Computed values

## Mn₂VCl₆ in C2/m
r2SCAN+U+rVV10 results
electrons per atom (filled shells, Mn 3d): 5.2
band centre from the valence band top (filled shells, Mn 3d): -3.98 eV
electrons per atom (filled shells, V 3d): 3.6
band centre from the valence band top (filled shells, V 3d): -0.97 eV
electrons per atom (filled shells, Cl 3p): 5.6
band centre from the valence band top (filled shells, Cl 3p): -3.88 eV

## ScAsSe in I4/mmm
r2SCAN results
absorption of a small sphere in water (400 to 700 nm): 15 μm²/μm³
absorption of a small sphere in water (700 to 1350 nm): 6.0 μm²/μm³

## Ti₆PtSn in Pm3̄
r2SCAN results
absorption of a small sphere in water (400 to 700 nm): 17 μm²/μm³
absorption of a small sphere in water (700 to 1350 nm): 3.3 μm²/μm³

## CeTcAsN in P4/nmm
r2SCAN results
magnetic moment: 0.2 μB/atom

## C15H20N2O in Cc
r2SCAN+rVV10 results
theoretical least direct gap: 3.54 eV

## Tl₄PbPu₃O₁₂ in Im3̄m
r2SCAN+U results
field gradient Vzz (Tl): 7.59 ×10²¹ V/m²
field gradient's asymmetry (Tl): 0.20
field gradient Vzz (Pb): 1.15 ×10²¹ V/m²
field gradient's asymmetry (Pb): 0.49

## FePt4Zn3 in Pmma
r2SCAN results
nearest neighbours (Pt–Zn): 2.65 Å
nearest neighbours (Fe–Pt): 2.66 Å

## Na₃Li₅Cl₈ in R3̄m
r2SCAN results
hole mass (in the ab plane): 2.4 m_e
hole mass (along c): 2.8 m_e